Computed values

| compound | symmetry | case | functional | remark | result |
|---|---|---|---|---|---|
| alpha-Si3N4 | P31c | self-trapped electron | r²SCAN | - | energy gain of the trapped state over the delocalized state 0.36 eV; energy level below the conduction band minimum 2.12 eV; lattice distortion energy 1.76 eV |
| Rb2Zn2AsP | P-6m2 | O on As's site | r2SCAN+rVV10 with HSE06 band edges | further charges may be stable | photoluminescence linewidth at 300 K for recombination of a valence-band hole with the defect in charge state -1 0.37 eV |
| tetragonal KInTe2 | I4/mcm, #140 | (110) face, terminated by a half layer of K over Te | r2SCAN+rVV10 | - | outward displacement of the outermost K atoms relative to the slab centre -0.32 Å |
| Ba8Rh3Pt | R-3m | - | r2SCAN+rVV10 | - | E_exf per unit area 27.3 meV/Å^2; per-atom exfoliation energy 161 meV atom⁻¹; Fermi-level DOS of the isolated layer 0.55 per eV per atom; monolayer work function 2.26 eV; out-of-plane distance between a layer's outermost nuclei 3.22 Å |
| Cd4Te3Se | Pmm2 | Te vacancy, site 1c at 0.5 0 0.26, in the growth that favours it most | r2SCAN+rVV10 with HSE06 band edges | further charges may be stable | defect formation energy at mid-gap 1.49 eV |
| tetragonal Ta4Rh5Sb5 | I-4, #82 | (312) face, terminated by Rh over Ta4Rh3Sb4 | r²SCAN | - | vacuum work function 4.37 eV |
| rhombohedral silicon monophosphide (SiP) | R-3m, #166 | (0001) face, terminated by P over Si | r2SCAN+rVV10 | - | cleavage energy per unit area 18.6 meV/Å^2; average surface stress (fxx + fyy)/2 (positive in tension) 0.1 N/m |
| cubic yttrium tetrahydroborate (Y(BH4)3) | Fm-3c, #226 | H interstitial, host decomposition products as atomic reservoirs | r2SCAN with HSE06 band edges | further charges may be stable | defect formation energy at mid-gap 1.11 eV |
| monoclinic C2H10N2O6P2Zn2 | P2_1/c, #14 | H vacancy, 4e (0.14, 0.58, 0.93), μi from equilibrium with the host's decomposition phases | r2SCAN+rVV10 with HSE06 band edges | further charges may be stable | defect formation energy at mid-gap 1.71 eV |
| Sr2VO(PO4)2 | Cc | (010) surface, ending in 2 O over Sr and P, from the bulk band edges | HSE | - | E_vac − E_CBM 3.83 eV |
| laurionite-type lead hydroxide iodide | - | - | r2SCAN with HSE06 band edges | - | p-type doping limit above the VBM 0.66 eV |
| rutile-like Co(dca)2 | - | (110) face, terminated by N over 2 C | r²SCAN | - | surface formation energy 0.14 J/m^2 |